Task: estimate the DFT-PBE result for A15 SbTa3.
Answer: density 14.84 g/cm³, cohesive energy 6.87 eV/atom and states at Fermi level 0.31 per eV per atom

Task: estimate the DFT-PBE result for BiLa2Pt4 (P4/mmm).
Answer: density 12.83 g/cm³, energy above competing phases 77 meV/atom, cohesive energy 5.64 eV/atom and states at Fermi level 0.56 per eV per atom

Task: estimate the r²SCAN+rVV10 result for Si2Te3 (P-31m).
Answer: density 4.42 g/cm³ and cohesive energy 3.50 eV/atom
In experiments on Si2Te3 (P-31c), the density is 4.39 g/cm³.

Task: estimate the DFT-PBE result for CuInTi (F-43m).
Answer: density 6.77 g/cm³, energy above competing phases 83 meV/atom, cohesive energy 3.76 eV/atom and states at Fermi level 0.098 per eV per atom

Task: estimate the DFT-r2SCAN result for AsPtU (P63/mmc).
Answer: density 13.39 g/cm³, energy above competing phases -12 meV/atom, cohesive energy 5.68 eV/atom and states at Fermi level 0.86 per eV per atom

Q: What does DFT-r2SCAN give for NaPr2IrO6 (P21/c)?
A: The density is 7.49 g/cm³ and the energy above competing phases is -18 meV/atom.

Q: What does DFT-r2SCAN give for lanarkite-type MoO5Pb2?
A: The density is 7.01 g/cm³, the energy above competing phases is -4 meV/atom and the cohesive energy is 4.98 eV/atom.
When MoO5Pb2 (C2/m) is measured, the density is 7.1 g/cm³ (single crystal).

Q: What does DFT-r2SCAN give for Ir2RuSi (I4/mcm)?
A: The density is 15.68 g/cm³, the energy above competing phases is 143 meV/atom, the cohesive energy is 6.61 eV/atom and the states at Fermi level is 0.87 per eV per atom.

Task: estimate the DFT-r2SCAN result for Sr2PCl (C2/m).
Answer: density 3.37 g/cm³, energy above competing phases -43 meV/atom and cohesive energy 4.02 eV/atom

Q: What does r²SCAN+U give for FeO3Ra (C2/c)?
A: The density is 7.32 g/cm³.

Task: estimate the DFT-r2SCAN result for CuFe2LiTe4 (I-42m).
Answer: density 5.22 g/cm³, energy above competing phases 81 meV/atom and cohesive energy 3.24 eV/atom

Q: What does r²SCAN+U give for Cl2CoF4Rb2 (I4/mmm)?
A: The density is 3.56 g/cm³ and the energy above competing phases is 112 meV/atom.

Task: estimate the DFT-r2SCAN result for FeMoP (Pnma).
Answer: density 8.48 g/cm³, cohesive energy 5.02 eV/atom and states at Fermi level 0.368 per eV per atom

Q: What does DFT-r2SCAN give for CNi3Pb (Pm-3m)?
A: The density is 10.95 g/cm³, the energy above competing phases is 225 meV/atom, the cohesive energy is 4.65 eV/atom and the states at Fermi level is 0.63 per eV per atom.

Q: What does DFT-r2SCAN give for EuLaN4Zr2 (R-3m)?
A: The density is 7.70 g/cm³, the energy above competing phases is 3 meV/atom, the cohesive energy is 6.32 eV/atom and the states at Fermi level is 0.45 per eV per atom.

Q: What does r²SCAN+U give for Cs4CoFe3O8 (P1)?
A: The density is 4.95 g/cm³ and the energy above competing phases is 4 meV/atom.

Q: What does r²SCAN+rVV10 give for I4OU (I4/m)?
A: The density is 5.75 g/cm³, the energy above competing phases is 80 meV/atom and the cohesive energy is 3.75 eV/atom.

Task: estimate the DFT-r2SCAN result for CuH2Rh2U3Zn3 (P-62m).
Answer: density 10.93 g/cm³, cohesive energy 3.94 eV/atom and states at Fermi level 0.727 per eV per atom

Task: estimate the r²SCAN+U result for Li2Fe4MoO8 (C2/m).
Answer: density 4.96 g/cm³

Task: estimate the DFT-r2SCAN result for Mn4Os (I4/m).
Answer: density 9.82 g/cm³, cohesive energy 4.27 eV/atom and states at Fermi level 0.57 per eV per atom

Q: What does DFT-PBE give for KIF4 (I4/mcm)?
A: The density is 3.25 g/cm³ and the cohesive energy is 3.09 eV/atom.

Task: estimate the DFT-r2SCAN result for skutterudite EuRu4Sb12.
Answer: density 8.22 g/cm³, energy above competing phases -15 meV/atom, cohesive energy 3.77 eV/atom and states at Fermi level 0.57 per eV per atom

Q: What does r²SCAN+rVV10 give for AsMnO6Pb2 (P21/m)?
A: The density is 7.29 g/cm³, the energy above competing phases is 31 meV/atom and the cohesive energy is 4.59 eV/atom.

Q: What does r²SCAN+rVV10 give for FeO4Ta (P-421m)?
A: The density is 7.58 g/cm³, the energy above competing phases is 8 meV/atom and the cohesive energy is 6.65 eV/atom.

Q: What does DFT-HSE06 give for CaCuP (P63/mmc)?
A: The density is 3.99 g/cm³.

Task: estimate the DFT-r2SCAN result for Ba2BiF (Pnma).
Answer: density 5.87 g/cm³, energy above competing phases 81 meV/atom and cohesive energy 4.05 eV/atom

Task: estimate the DFT-r2SCAN result for AgCoCsF6 (P41).
Answer: density 4.51 g/cm³, energy above competing phases 12 meV/atom and cohesive energy 3.65 eV/atom

Task: estimate the DFT-PBE result for Cu4LaMn3O12 (R-3).
Answer: density 6.27 g/cm³, energy above competing phases 51 meV/atom, cohesive energy 4.79 eV/atom and states at Fermi level 0.42 per eV per atom

Q: What does DFT-PBE give for Ba3Cr2O8 (R-3m)?
A: The density is 5.12 g/cm³, the energy above competing phases is -37 meV/atom, the cohesive energy is 5.51 eV/atom and the states at Fermi level is 0.91 per eV per atom.
Experimentally, Ba3Cr2O8 (R-3m) has a density of 5.25 g/cm³ (hexagonal, 298 K).

Task: estimate the r²SCAN+U+rVV10 result for Cr2H3O6V (Pmn21).
Answer: density 4.44 g/cm³ and energy above competing phases 3 meV/atom

Task: estimate the DFT-r2SCAN result for FeO4Rb2 (Pnma).
Answer: density 3.78 g/cm³, energy above competing phases -138 meV/atom and cohesive energy 4.07 eV/atom

Task: estimate the DFT-PBE result for MgV2H7 (R-3m).
Answer: density 3.62 g/cm³, energy above competing phases 101 meV/atom, cohesive energy 2.89 eV/atom and states at Fermi level 0.37 per eV per atom